RPBE run on P3S4Y8 (C2/m, no. 12) finished: RPBE-calculated nitrogen adsorption energy ΔE_N* = -2.32 eV
RPBE run on (100) Cu2Ga3Sr surface (Cmcm, no. 63) finished: RPBE-calculated nitrogen adsorption energy ΔE_N* = -0.59 eV
RPBE run on ScMn6Sn6 (P6/mmm), (0001) surface finished: RPBE-calculated nitrogen adsorption energy ΔE_N* = -0.49 eV
RPBE run on (001) S7Tm5 surface (C2/m, no. 12) finished: RPBE-calculated nitrogen adsorption energy ΔE_N* = -0.19 eV
RPBE run on GaGe3Ti2 (Amm2, no. 38) (remark: −0.49 eV on another face) finished: RPBE-calculated nitrogen adsorption energy ΔE_N* = -0.10 eV
RPBE run on (010) Au3Ca2La surface (Cmmm, no. 65) finished: RPBE-calculated nitrogen adsorption energy ΔE_N* = 0.21 eV
RPBE run on (001) Eu4OSb2 surface (I4/mmm, no. 139) finished: RPBE-calculated nitrogen adsorption energy ΔE_N* = 0.93 eV
RPBE run on (20-1) FeGe3Y3 surface (C2/m, no. 12) finished: RPBE-calculated nitrogen adsorption energy ΔE_N* = -0.34 eV
RPBE run on (010) FeGeMn4 surface (Cmmm, no. 65) finished: RPBE-calculated nitrogen adsorption energy ΔE_N* = -1.38 eV
RPBE run on Pb4Th5 (P63/mcm, no. 193) (remark: −3.00 eV on another face) finished: RPBE-calculated nitrogen adsorption energy ΔE_N* = -2.75 eV
RPBE run on (31-1) Hf2N3Ti2 surface (C2/m, no. 12) finished: RPBE-calculated nitrogen adsorption energy ΔE_N* = -2.08 eV
RPBE run on CoCu3Ga6 (P3m1, no. 156) (remark: relaxed again to a volume 8% larger than its try's) finished: RPBE-calculated nitrogen adsorption energy ΔE_N* = 0.85 eV
RPBE run on (201) Al2La2Sn surface (P4/mbm, no. 127) finished: RPBE-calculated nitrogen adsorption energy ΔE_N* = -1.59 eV
RPBE run on (10-12) EuIn2 surface (P63/mmc, no. 194) finished: RPBE-calculated nitrogen adsorption energy ΔE_N* = 0.50 eV
RPBE run on CuMnZrS4 (Imma), (011) surface finished: RPBE-calculated nitrogen adsorption energy ΔE_N* = 0.94 eV